First-principles data

Calculations on a Ge vacancy near the interface of HfO2 on Ge(001) (3.2 Å into the Ge from interface 1, the upper (001) face of Ge against HfO2, at a site bonded to 4 Ge) with HSE06 (remark: one site in one model; a metastable level; includes a wider rearrangement of the stack; not converged with the cell's size; this method missed its lab check; includes rebonding) yield a vertical transition level relative to the Ge valence band maximum, q = 0 → -1 of 0.65 eV, a Franck-Condon relaxation energy in charge state -1 after the vertical transition from 0 of 0.27 eV, a vertical transition level relative to the Ge valence band maximum, q = -1 → 0 of 0.38 eV, a Franck-Condon relaxation energy in charge state 0 after the vertical transition from -1 of 0.00 eV and a ΔQ (0/-1) of 40.7 amu^½ Å.